We ran TASK on GeMoO4 [I41md] and found that its net magnetic moment is 0.33 μB per atom. When Ca₂InMoN [P4/mmm] is calculated with r²SCAN, the net magnetic moment is 0.33 μB per atom. We ran v2-sregTM on AlFe₂Ga₃O₈ [R3̄m] (remark: not the ground state) and found that its net magnetic moment is 0.57 μB per atom. We ran HSE12s on Fe₉SiSn₂ [Immm] (remark: doubtful: it relaxed to a cell whose proportions differ from the given one's by over 8%) and found that its net magnetic moment is 2.24 μB per atom.